Computed values

NiCuSe2S2 (space group P2/m), (110) surface, 11.6 Å film / PET-OMat-S (machine-learned potential) / surface energy per unit area: 0.17 J/m^2
cubic Br$_{6}$CsPdRb (space group F$\bar{4}$3m, #216) / PET-OMAD-S+D3(BJ) (machine-learned potential) / atomic volume: 28.9 Å^3/atom
Cu3Co3S4Se2 (space group P3m1) / PBE+rVV10L / DOS within ~0.4 eV of E$_{F}$: 0.724 states/eV per atom / spin polarisation near the Fermi level: -8.78 % / largest local spin magnetic moment μ$_{spin}$: 0.822 Bohr magnetons
orthorhombic Ge$_{2}$NiPt(010) surface (space group Pmc2$_{1}$, #26), t$_{film}$ = 17.9 Å / DFT (PBEsol) / average nearest-neighbor distance: 2.391 angstrom / film thickness measured between the outermost atomic centers: 16.42 angstrom / shortest interatomic distance d$_{min}$: 2.360 angstrom